DFT results

Compound  Symmetry  Method  Remark  Energy of mixing from PdBiSe and PdBiTe in the P213 structure [meV/atom]
Pd₂Bi₂TeSe  P2₁, No. 4  SCAN  doubtful: it includes the strain energy of another functional's geometry  9.260